compound	symmetry	case	method	remark	electron affinity [eV]
LuTeH	P-6m2	(11-20) surface plane, t_film = 3.9 Å	HISS	-	4.62
hafnium titanium sulfide Hf3Ti2S10	-	selenium-on-sulfur substitution (site 3 of 5) in a sheet, 1 of 20 replaced	HISS	-	5.30
magnesium silver titanium sulfide MgAg2TiS4	I-4	(100) surface plane, t_film = 14.1 Å	PBEsol	-	5.04
molybdenum bismuth oxide MoBiO4	Pnc2	(010) surface plane, t_film = 8.1 Å	r²SCAN	-	4.19
zinc hafnium nitride ZnHfN2	P3m1	(11-20) surface plane, t_film = 6.5 Å	r²SCAN	-	2.10
Pt4SSe4Te3	Pm	2D sheet, number of layers: 1	r2SCAN+D3(BJ)	doubtful	4.37
CuScOS	P4/nmm	(101) surface plane, t_film = 16.5 Å	PBEsol	-	3.13
SrB2C2	P4/mbm	(100) surface, 10.8 Å film	r²SCAN	-	3.72
β-ZrBaF6	-	(110) surface plane, t_film = 15.8 Å	BEEF-vdW	-	2.26
cesium tin chloride Cs2SnCl6	P-3m1	(10-10) surface plane, t_film = 12.5 Å	r²SCAN	-	3.27
CaAgF3	R3c	(11-20) surface, 5.9 Å film	HISS	-	2.33
RbScO2	I-42d	(110) surface, 10.5 Å film	PBEsol	-	1.53
gold indium telluride AuInTe2	-	neutral gold vacancy defect in a sheet, 32-atom simulation cell	HSE12	-	4.47
SnZnAsSb	Cc	(010) surface plane, t_film = 8.6 Å	PBEsol	-	4.43
CdCu2GeSTe3	Cm	(010) surface plane, t_film = 12.7 Å	PBEsol	-	4.45
scandium niobium cobalt antimonide ScNbCo2Sb2	Pmn21	(010) surface plane, t_film = 8.4 Å	SOGGA	-	4.20